Cd_In in wurtzite indium monoarsenide (1/18 substitution) was studied in OFR2, where its theoretical E_gap (HOMO-LUMO) equals 0.000 eV.
Within HSE06+D3, a two-dimensional crystal of Sr2SnI6 (C2/m) (2-layer-thick film) is found to have an ionization energy of 6.58 eV.
Neutral Vac_Cu in Au5Cu (P-62m) (36-atom supercell) was studied in r²SCAN, where its average outward movement of the atoms coordinating the defect site equals -0.003 Å and its maximum host-atom displacement equals 0.020 Å.
SrCaAg2O4 (P-1) was studied in N12-SX, where its hole eff. mass (directional harmonic avg.) equals 0.690 mₑ.
Within GAM, neutral Fe_Mg in MgFe2 (Fd-3m) (24-site supercell, μ_Mg at the Mg-rich limit) (remark: doubtful: it includes the strain energy of another functional's geometry) is found to have a defect formation energy of -0.64 eV.
Within GGA-PBEsol, Li_Ge in Zr3GeO8 (I-42m) (1/4 substitution) is found to have a net magnetic moment of the simulation cell (spin only) of 2.999 μB and a maximum local spin moment of 0.276 μB.
Within HSE12s, the (010) surface of Nb5V (C2/m) (6.8 Å film) (remark: doubtful: it includes the strain energy of another functional's geometry) is found to have a surface energy σ of 2.18 J/m2.
Within GGA-PBEsol, YHf5N6 (C2/m) is found to have a lowest zone-center optical phonon frequency (negative if imaginary) of 106.5 cm⁻¹.
Within MACE-MPA-0 (machine-learned potential), O_N (site 1 of 6) in Sn2GeSi3N8 (Cm) (1/16 substitution) is found to have a ΔE_sub of -2.62 eV.
The (001) surface of CrPdAs (Pnma) (7.5 Å film) was studied in HSE (remark: doubtful: the result may have an error that comes from the set-up or the analysis), where its maximum local spin moment equals 3.618 μB.
Pb substituting for Bi (8-fold site) in CaRhBi2 (P4/nmm) (1 in 16) was studied in r²SCAN, where its a-axis length equals 4.557 Å, its lattice parameter c equals 9.912 Å, its average of the 8 shortest interatomic distances from the doping site equals 3.348 Å and its ΔV_atom/V_atom equals -0.406 %.
Neutral Vac_Ta in BaCaTa2O6 (P4/mmm) (40 atoms per supercell, pure elements as reference) was studied in r²SCAN+D3(BJ)+SOC, where its defect formation energy equals -0.70 eV.